{"compound": "Ta2AuBe2", "space_group": "P4/mbm", "system": "element: Au", "method": "PBEsol, harmonic", "PBEsol rms displacement of Au along one axis at 298 K [Å]": 0.057}
{"compound": "ScAuSi", "space_group": "P6₃mc", "system": "element: Au", "method": "PBEsol, harmonic", "PBEsol rms displacement of Au along one axis at 298 K [Å]": 0.082}